Computed values

| Crystal | Space group | System | Functional | Remark | Result |
|---|---|---|---|---|---|
| bare W(110) | - | reaction [C8H20NSi]* + HfCp(NMe2)3 → NMe2* + [C8H20NSi]Hf(C5H5)(NMe2)2* (HfCp(NMe2)3 = (cyclopentadienyl)tris(dimethylamido)hafnium) at a full inhibitor layer of butyl(dimethylamino)dimethylsilane (bound by SiMe2(nBu)(NMe2) → SiC8H20N* + ½ H2; 2.0 per nm²), 1.48 nm² cell | rev-vdW-DF2//r²SCAN+rVV10 | not checked against measurements; a structure isn't fully relaxed; from a constrained structure, not a true saddle | energy of the transition state with respect to the separated reactants 3.92 eV; activation barrier from the adsorbed state 4.75 eV |
| diamond cubic silicon | - | substitutional Ag impurity, charge -1, spin 1, about C3v symmetry, nucleus: Si with 4 Si at 2.35 to 2.36 Å, 6.02 Å from the atom with the most spin, mean of 3 alike | PBEsol on HSE06 geometries | the ground state is unsure; the isotropic part lacks core polarization | ²⁹Si Fermi contact term -7.68 MHz; anisotropic HF interaction constant b for ²⁹Si (defined by A∥ = a + 2b) -1.39 MHz |
| reaction Mo(N(CH3)2)* → Mo(CH3NCH2)* + H* on Si-terminated Mo3Si(110) | - | - | harmonic transition-state theory on r²SCAN+rVV10//rev-vdW-DF2 | the same calculation in rev-vdW-DF2 missed its lab check on barriers; the barrier may be too low, as DFT didn't follow the whole path | log10 k_f(200 °C) in s⁻¹ 5.9; log10 k_f(300 °C) in s⁻¹ 7.3; log10 k_f(400 °C) in s⁻¹ 8.4; 300 °C reverse rate constant per site at unit coverages, log10(k/s⁻¹) 10.2 |
| a-SiO2 with a surface OH coverage of 4.1 per nm² | - | reaction C4H10O3P* + H* → C4H10 + HO3P* at a full inhibitor layer of butylphosphonic acid (bound by BuPO3H2 + OH* → PC4H10O3* + H2O; 3.4 per nm²), slab cell with a surface area of 1.45 nm² | r²SCAN+rVV10 | this method missed its lab check on layers' densities and losses; one patch of a glass that a learned potential made; other bonds change too; the slab has a lower form | ΔE_r (products adsorbed on the surface) 2.54 eV; reaction energy with products at infinite separation 3.02 eV; ΔE_des (gaseous product) 0.48 eV |
| gas-phase EI fragmentation pathway Mo(CO)2 + e⁻ → [Mo(CO)]⁺ + CO + 2e⁻ | - | - | r²SCAN-D4//ωB97X-D3(BJ) | not checked against measurements; a ground state's spin is unsure | thermochemical threshold E_th(0 K) 8.65 eV |
| amorphous In-Ga-Zn oxide (In:Ga:Zn = 3:2:1) | - | O atom (bonded to 2 Ga and 2 Zn; 3.02 Å from the defect) at interstitial H (charge -1; as a hydroxyl; nearest metals Zn at 2.6 Å, Ga at 2.6 Å, In at 2.8 Å, Ga at 2.9 Å and Zn at 3.3 Å) | r²SCAN | such values missed their lab check; a learned potential made the glass; metals trap two of the electrons, and in HSE06 such forms are almost never as stable as charge +1; includes a lasting rearrangement of the glass | ¹⁷O quadrupolar coupling constant C_Q -3.14 MHz; η (EFG) 0.43 |
| tungsten carbide (WC) | P-6m2 | vacancy-mediated Ag diffusion, substituting for W, as a complex with a vacant W site | r²SCAN | - | silver Bader net charge in the minimum-energy state 0.35 e; μ(Ag) in the lowest-energy state 0.0 Bohr magnetons; ground-state relaxation volume 1.2 Å^3; nearest silver-carbon separation in the lowest-energy state 2.21 angstrom |
| gas-phase reaction Bi(OH)3 → Bi(OH)2 + OH | - | - | PBE0-D3(BJ) | not checked against measurements | BDE at 298 K 322.4 kJ/mol; reaction entropy at 298 K and 1 bar 165 J/(mol K) |